| crystal | case | functional | remark | assigned motion's contribution to the vibrational band [%] |
|---|---|---|---|---|
| hydroxylated α-cristobalite SiO₂(101) (single silanols, 4.9 OH/nm²) | band of the antisymmetric Si-C stretch of CH3 bonded to Si (mixed with the rock of CH3 bonded to Si; 2 modes per cell) at the reacting site before the step O-SiMe3* + AlCl3 → O-AlCl2* + SiMe3Cl (earlier: SiMe3(NMe2) binds at O-H and loses NMe2 as HNMe2), 1.6 nm² surface cell | r2SCAN+rVV10 | less sure, as it couples to atoms that were held | 40 |